PBEsol predicts that V4GaAlB4 (Cmmm) (on the lattice of Mn4GaAlB4) has a DOS near EF (about ±0.2 eV) of 0.839 states/eV per atom.